Within r²SCAN, gamma2-Mn<sub>5</sub>Al<sub>8</sub> is found to have a maximum local magnetic moment of 3.29 μB, a μ<sub>0M</sub> of 0.23 T and an absolute value of the spin polarization at E<sub>F</sub> of 18 %.

The (10-10) facet of Sr<sub>3</sub>ZnNb<sub>2</sub>O<sub>9</sub> in P-3m1 was studied in r²SCAN (remark: may be polar), where its specific surface energy equals 1.67 J/m².

The (0001) facet of Fe<sub>5</sub>Si<sub>3</sub> in P6<sub>3</sub>/mcm was studied in r²SCAN, where its specific surface energy equals 1.84 J/m².

Bi<sub>2</sub>Mg<sub>4</sub>O<sub>9</sub> in P-3c1 was studied in r²SCAN, where its bulk modulus equals 141 GPa.

In<sub>4</sub>SnSe<sub>8</sub> in R3m was studied in GW (G₀W₀@HSE06), where its calculated bandgap energy equals 0.79 eV.

Ti<sub>5</sub>O<sub>2</sub> in C2/c was studied in r²SCAN, where its atomic volume equals 12.9 Å^3/atom.

NbSiO<sub>4</sub> in I4<sub>1</sub>/amd was studied in r²SCAN, where its atomic volume equals 10.7 Å^3/atom.

orthorhombic SiS2 in Ibam was studied in rev-vdW-DF2, where its binding energy E<sub>b</sub> between chains equals 116 meV/Å and its formation energy of a single chain from the most stable bulk polymorph equals 128.3 meV/Å.